We ran PBEsol on rescaled r2SCAN geometries on the bound N–vacancy pair, with the vacancy on the Si site, in CoSi in P2_13 (N coordinated by 3 Co) (remark: not checked against measurements) and found that its interstitial N–vacancy binding energy without zero-point correction (positive = attractive) is 2.00 eV and its trapping energy of interstitial nitrogen at the vacancy (positive if trapping is favourable, including r2SCAN zero-point energy) is 2.04 eV.
When the bound N–vacancy pair, with the vacancy on the Ta site, in Si2Ta in P6_222 (N coordinated by 4 Si) is calculated with RPBE on rescaled r2SCAN geometries (remark: not checked against measurements), the interstitial N–vacancy binding energy without zero-point correction (positive = attractive) is 0.96 eV and the trapping energy of interstitial nitrogen at the vacancy (positive if trapping is favourable, including r2SCAN zero-point energy) is 0.98 eV.